Computed values

* Sn₄Hg₃CdSe₄ (space group P3m1, trigonal): LDA (remark: doubtful: it includes the strain energy of another functional's geometry) energy relative to the composition-weighted average of HgSnSe and CdSnSe in their P3m1 forms 0.729 meV atom⁻¹